HSE06 gives Zr3Ti2VPd2 (C2, #5) (remark: doubtful: it includes the strain energy of another functional's geometry) a formation energy of -0.3 eV per atom. PET-OMat-S (machine-learned potential) predicts that Na2TaBiSe6 (R-3, #148) (remark: doubtful: it relaxed to a cell whose proportions differ from the given one's by over 8%) has a formation energy of -0.5 eV per atom. HSE06 predicts that Ni3Sn2Sb (Cmcm) (remark: doubtful: it includes the strain energy of another functional's geometry) has a formation energy of -0.3 eV per atom. PET-MAD-S 1.6+D3(BJ) (machine-learned potential) predicts that Cd2Zn4S3Se3 (P3m1, #156) has a formation energy of -0.9 eV per atom. PBEsol predicts that CoPtNi2Ge2 (P4mm, #99) has a formation energy of -0.3 eV per atom. r²SCAN+D3(BJ) gives BeHgSiSe4 (I-4, #82) (remark: doubtful: it includes the strain energy of another functional's geometry) a formation energy of -0.5 eV per atom. SOGGA gives In7N3P3As (Imm2, #44) (remark: doubtful: it includes the strain energy of another functional's geometry) a formation energy of 0.0 eV per atom. PBEsol predicts that Pt2HgSn4 (R-3m, #166) has a formation energy of -0.4 eV per atom. PBEsol gives Co5PdFe2 (R3m, #160) a formation energy of 0.1 eV per atom. PET-OMat-S (machine-learned potential) gives Al4P2AsSb (P3m1) a formation energy of -0.4 eV per atom. PET-OMat-S (machine-learned potential) predicts that CoNi2Zn (P4/mmm, #123) has a formation energy of -0.1 eV per atom. PBEsol gives Cs3KPd2H4 (Amm2, #38) a formation energy of -0.2 eV per atom. LDA predicts that SnGe2S4Te2 (Cm) (remark: doubtful: it includes the strain energy of another functional's geometry) has a formation energy of -0.2 eV per atom. PBEsol gives Ba3Bi2S7 (I4/mmm) a formation energy of -1.1 eV per atom. MACE-MPA-0+D3(BJ) (machine-learned potential) predicts that Ba3Sr2ZnO6 (C2) has a formation energy of -2.5 eV per atom. LDA predicts that Ga4AlSb5 (Cm, #8) has a formation energy of -0.2 eV per atom.